{"formula": "gaseous GaMe2(hfac)⁺", "case": "doublet, cation of: (hexafluoroacetylacetonato)dimethylgallium", "xc": "ωB97X-D3(BJ)", "angle between two Ga–O bonds [deg]": 95}